Simulation summary

When Hf5Ru4Ir (P4/mmm) is calculated with r2SCAN meta-GGA, the volume is 17 Å^3/atom.
When monoclinic SnP7 (P2_1/c, monoclinic) is calculated with r2SCAN shifted to the HSE06 gap, the refractive index n (λ → ∞) is 3.50, the ε∞ is 12.2, the index of refraction at 589 nm is 4.22, the Δn(λ → ∞) is 0.207, the birefringence at 589 nm is 0.378 and the photon energy hν at the 1 per micron onset of direct absorption is 1.60 eV.
We ran r2SCAN meta-GGA on cubic Ba2LuAuO6 (Fm-3m, cubic) and found that its average QTAIM atomic volume of Ba is 22.1 Å^3, its average QTAIM atomic volume of Lu is 11.1 Å^3, its average QTAIM atomic volume of Au is 11.6 Å^3 and its average QTAIM atomic volume of O is 12.8 Å^3.
We ran r2SCAN+U on rhombohedral CoGe(BO3)2 (R-3, rhombohedral) and found that its local magnetic moment on Co is 2.66 μB.